## O at a subsurface interstitial site of Al-terminated NiAl(100), 1.5 O atoms/nm², most stable site 2.15 to 4.3 Å deep
RPBE on rescaled rev-vdW-DF2 geometries results
remark: the same calculation in rev-vdW-DF2 missed its lab check on pure metals; the clean slab may be magnetic
absorption energy E_abs (O from gaseous H2O minus H2, negative values exothermic): 1.66 eV

## subsurface interstitial C under the Ru(10-11) surface, 1.5 C atoms/nm², most stable site up to 2.15 Å deep
r²SCAN+rVV10 on rescaled rev-vdW-DF2 geometries results
remark: the same calculation in rev-vdW-DF2 missed its lab check on pure metals
energy change on absorbing C from CH4(g) and releasing 2 H2(g) (negative if energetically favourable): 2.31 eV
energy relative to the C adatom: 1.76 eV

## subsurface interstitial B under the Si-terminated tetragonal WSi2(112) surface, 1.2 B atoms/nm², most stable site 2.15 to 4.3 Å deep
rev-vdW-DF2 results
remark: this method missed its lab check on pure metals
solution energy of boron with respect to gaseous BH3 less 3/2 H2 (exothermic negative): -0.17 eV

## N at a subsurface interstitial site of Si-terminated PtSi(011), axes b < a < c, 1.3 N atoms/nm², most stable site up to 2.37 Å deep
rev-vdW-DF2 results
remark: this method missed its lab check on pure metals; a whole plane shifted sideways, so it may depend on the slab's size
solution energy of nitrogen with respect to gaseous NH3 less 3/2 H2 (exothermic negative): 1.96 eV